First-principles data

r2SCAN meta-GGA gives La₉ScSn₂ (P4/mmm, No. 123) a nearest-neighbour spacing d(La–La) of 3.56 angstrom, a distance between the nearest lanthanum and tin atoms of 3.57 angstrom and a distance between the nearest lanthanum and scandium atoms of 3.59 angstrom.

r2SCAN+rVV10 predicts that AgUBr₆ (P3̄1m, No. 162) has a distance between the nearest uranium and bromine atoms of 2.70 angstrom and a distance between the nearest silver and bromine atoms of 2.84 angstrom.